| formula | symmetry | case | functional | result |
|---|---|---|---|---|
| Mg₉CdAu₆ | P3̄1m | distant dopant pair | HSE | near-Fermi-level density of states (DOS, window half-width ≈ 0.4 eV) 0.281 states/eV per atom |
| chalcopyrite copper aluminium ditelluride | - | Ge dopant on an Al site (GeAl), substitution level 1/8 | GGA-PBEsol | substitution energy E_sub 1.38 eV |